DFT results

According to r2SCAN+rVV10, Rb2SnCl6 in Fm-3m has a total magnetic moment per atom of 0.00 μB per atom.
At the r2SCAN level, CaSiAs2 in I-42d, #122 shows a total magnetic moment per atom of 0.00 μB per atom.
According to r2SCAN, YRu2B2 in Fddd, #70 has a total magnetic moment per atom of 0.00 μB per atom.
According to r2SCAN, CaLa12Ni6 in Im-3, #204 (remark: the magnetic order is undecided) has a total magnetic moment per atom of 0.09 μB per atom.
At the r2SCAN level, Pt4SeS3 in P-4m2 shows a total magnetic moment per atom of 0.00 μB per atom.
At the r2SCAN level, In2Ga4O9 in P-3c1, #165 shows a total magnetic moment per atom of 0.00 μB per atom.
According to r2SCAN, orthorhombic LaScO3 in Pnma has a total magnetic moment per atom of 0.00 μB per atom.
At the r2SCAN level, AuInSe2 in I-42m shows a total magnetic moment per atom of 0.00 μB per atom.
According to r2SCAN, Ag2AlBO4 in I-4, #82 has a total magnetic moment per atom of 0.00 μB per atom.
According to r2SCAN, Er2CoRu3Ge4 in P-4m2, #115 (remark: 4f moments left out) has a total magnetic moment per atom of 0.00 μB per atom.
According to r2SCAN, Ti2SnO6 in P21/c, #14 has a total magnetic moment per atom of 0.00 μB per atom.
At the r2SCAN level, MnFe2Co in Fm-3m, #225 shows a total magnetic moment per atom of 2.70 μB per atom.
At the r2SCAN level, Ba3Al2Ge2 in Immm, #71 shows a total magnetic moment per atom of 0.00 μB per atom.
According to r2SCAN+rVV10, alpha-quartz SiO2 in P3221 has a total magnetic moment per atom of 0.00 μB per atom.
At the r2SCAN+rVV10 level, K4P2O6·4H2O in Cc, #9 shows a total magnetic moment per atom of 0.00 μB per atom.
According to r2SCAN, AlTi4Se4S4 in F-43m, #216 has a total magnetic moment per atom of 0.00 μB per atom.